Simulation summary

Rb2ZnTiO4 (space group I-4)
functional: a fit to the RPA's screening (on r²SCAN's bands)
screening parameter: 1.34 Å⁻¹

CsBeI₃ (space group R3m)
functional: a fit to the RPA's screening (on r²SCAN's bands)
screening parameter: 1.13 Å⁻¹

Cd₂SbP₂Br (space group C2/c)
functional: a fit to the RPA's screening (on r²SCAN's bands)
screening parameter: 1.20 Å⁻¹

Ba2AuBi (space group Fm-3m)
functional: a fit to the RPA's screening (on r²SCAN's bands)
screening parameter: 1.15 Å⁻¹

CaMg₂Sb₂ (space group P3̄m1)
functional: a fit to the RPA's screening (on r²SCAN's bands)
screening parameter: 1.12 Å⁻¹

CsMgSb (space group P6₃/mmc)
functional: a fit to the RPA's screening (on r²SCAN's bands)
screening parameter: 1.04 Å⁻¹

Li₂ThAs₂ (space group P3̄m1)
functional: a fit to the RPA's screening (on r²SCAN's bands)
screening parameter: 1.22 Å⁻¹

NaCaIBr₂ (space group C2/m)
functional: a fit to the RPA's screening (on r²SCAN's bands)
screening parameter: 1.16 Å⁻¹

cubic perovskite BaZrO₃
functional: a fit to the RPA's screening (on r²SCAN's bands)
screening parameter: 1.43 Å⁻¹

CaGaSnN₃ (space group R3m)
functional: a fit to the RPA's screening (on r²SCAN's bands)
screening parameter: 1.42 Å⁻¹

Tl₂Hg₃Se₄ (space group C2/c)
functional: a fit to the RPA's screening (on r²SCAN's bands)
screening parameter: 1.20 Å⁻¹

CaZnPF (space group P4/nmm)
functional: a fit to the RPA's screening (on r²SCAN's bands)
screening parameter: 1.29 Å⁻¹

TlPaOCl₄ (space group C2/m)
functional: a fit to the RPA's screening (on r²SCAN's bands)
screening parameter: 1.26 Å⁻¹

TlAuBr₄ (space group I4/mcm)
functional: a fit to the RPA's screening (on r²SCAN's bands)
screening parameter: 1.13 Å⁻¹

Hg2InSe3I (space group P21)
functional: a fit to the RPA's screening (on r²SCAN's bands)
screening parameter: 1.17 Å⁻¹

LiBaLaCl₆ (space group P3)
functional: a fit to the RPA's screening (on r²SCAN's bands)
screening parameter: 1.31 Å⁻¹

Sr-hardystonite (Sr₂ZnSi₂O₇)
functional: a fit to the RPA's screening (on r²SCAN's bands)
screening parameter: 1.40 Å⁻¹

K₂NaInP₂ (space group Ibam)
functional: a fit to the RPA's screening (on r²SCAN's bands)
screening parameter: 1.13 Å⁻¹

alpha-AgGaO₂ (space group R3̄m)
functional: a fit to the RPA's screening (on r²SCAN's bands)
screening parameter: 1.42 Å⁻¹

CaSiN₂ (space group I4̄2d)
functional: a fit to the RPA's screening (on r²SCAN's bands)
screening parameter: 1.43 Å⁻¹

CaZnBeN₂ (space group P3m1)
functional: a fit to the RPA's screening (on r²SCAN's bands)
screening parameter: 1.42 Å⁻¹

Zn₂P₂Se₆ (space group P3̄1c)
functional: a fit to the RPA's screening (on r²SCAN's bands)
screening parameter: 1.24 Å⁻¹

Cs₂Zr₃O₇ (space group P1̄)
functional: a fit to the RPA's screening (on r²SCAN's bands)
screening parameter: 1.32 Å⁻¹

CsAsO2 (space group Cc)
functional: a fit to the RPA's screening (on r²SCAN's bands)
screening parameter: 1.26 Å⁻¹

Rb₂CaBiI (space group P4/nmm)
functional: a fit to the RPA's screening (on r²SCAN's bands)
screening parameter: 1.05 Å⁻¹

Sn₂(BO₃)Cl (space group P321)
functional: a fit to the RPA's screening (on r²SCAN's bands)
screening parameter: 1.25 Å⁻¹

CuInCl₄ (space group I4̄)
functional: a fit to the RPA's screening (on r²SCAN's bands)
screening parameter: 1.24 Å⁻¹

BaPb₃S₄ (space group I4/mmm)
functional: a fit to the RPA's screening (on r²SCAN's bands)
screening parameter: 1.19 Å⁻¹

ScInBr₆ (space group R3)
functional: a fit to the RPA's screening (on r²SCAN's bands)
screening parameter: 1.20 Å⁻¹

ε-GaSe
functional: a fit to the RPA's screening (on r²SCAN's bands)
screening parameter: 1.19 Å⁻¹

TlInBr₂ (space group Pmma)
functional: a fit to the RPA's screening (on r²SCAN's bands)
screening parameter: 1.13 Å⁻¹

ZnTe (space group F4̄3m)
functional: a fit to the RPA's screening (on r²SCAN's bands)
screening parameter: 1.17 Å⁻¹